Computed values

Crystal; Symmetry; System; Functional; Remark; Softest optical mode frequency at q = 0 (negative if unstable) [cm^-1]
gamma-CuBr; -; +1% biaxial strain in the (111) plane; GFN1-xTB (tight binding); -; 164.6
monoclinic WGe2SiO8; C2/m; -; SevenNet-0+D3(BJ) (machine-learned potential); -; 129.1
Bi2Te2S; -; sheet, +3.6% uniaxial strain along a shortest lattice vector; PET-OMat-S (machine-learned potential); -; 32.14
orthorhombic PbSnO3; Cmcm; on the lattice of PbGeO3; PBE+D3(BJ); -; 54.43
tetragonal ordered Hf0.5Ti0.5N; P4/nmm; on the lattice of HfScN2; GGA-PBE; -; 104.2
hexagonal Sc2ZnSnO6; P-6m2; -; MACE-MPA-0 (machine-learned potential); -; -60.59
TiN; -; +3.6% biaxial strain in the (001) plane; SevenNet-l3i5 (machine-learned potential); -; 388.2
orthorhombic ordered Sn0.25Si0.75; Pmn2_1; -; GGA-PBE; -; 52.48
Ge; -; 2D slab; RPBE; -; -143.2
cubic Y3ScMg4; Im-3m; -; PET-OMat-S (machine-learned potential); -; 51.24
tetragonal ordered ZnSe0.5S0.5; P-4m2; -; SCAN; doubtful; 81.52
rhombohedral Zn2PbGeO6; R3; -; MACE-MPA-0 (machine-learned potential); -; 100.5
tetragonal TiTaC2; P4/mmm; -1% uniaxial strain along [100]; MACE-MPA-0 (machine-learned potential); -; 192.7
cubic HgO2; Pa-3; -; GGA-PBE; -; 41.10
Ni3CuIn2; P-6m2; -; MACE-MPA-0 (machine-learned potential); -; -52.80
rhombohedral ordered Sn0.5Ge0.5Se0.5Te0.5; R3m; +1% uniaxial strain along [0001]; MACE-MPA-0 (machine-learned potential); -; 57.14
tetragonal ordered Sn0.5Ge0.5Te; P4/mmm; -; GGA-PBEsol; -; -81.59
cubic CeB6; Pm-3m; -0.5% uniaxial strain along [111]; GGA-PBE; -; 171.3
trigonal ordered Ga0.5Al0.5P; P3m1; at 2 GPa; GGA-PBE; -; 89.91
tetragonal SrAl2HfO6; P4/mmm; -; GGA-PBE; -; -212.7
trigonal Mg3CdZn2Te6; P3m1; -; PET-OMat-S (machine-learned potential); -; 20.74
WMoO6; P4mm; +0.75% biaxial strain in the (001) plane; GGA-PBE; doubtful; -391.5
antifluorite Rb2Te; -; -; SevenNet-0 (machine-learned potential); -; 50.83
orthorhombic InBAsP; Pmm2; -; GGA-PBE; -; 66.34